Calculated properties

According to MACE-MPA-0 (machine-learned potential), NiP (nickel monophosphide) in P6<sub>3</sub>/mmc, hexagonal (remark: without LO-TO splitting) has a highest-frequency Γ mode without LO–TO splitting of 305 cm^-1.
At the HSE06@PBE level, Ba2SrSn3O9 in P-3m1 shows a theoretical direct band gap of 2.454 eV.
According to PET-OMAD-S+D3(BJ) (machine-learned potential), Nb<sub>2</sub>LiNaO<sub>6</sub> in R3, rhombohedral ((0001) biaxial strain, ε = +0.8%) has a strain-induced change in total energy of 1.363 meV atom⁻¹ and a mean in-plane normal stress in the tension-positive convention of 2.367 GPa.
According to GGA-PBE, B2 AgSc in Pm-3m, cubic has a C<sub>44</sub> of 44.41 GPa, a Poisson's ratio from the Hill-averaged bulk and shear moduli of 0.318, a v<sub>L</sub> (polycrystal) of 4.492 km s⁻¹, a transverse acoustic velocity v<sub>T</sub> in polycrystalline form of 2.320 km s⁻¹ and a Debye characteristic temperature from elastic data of 283.5 K.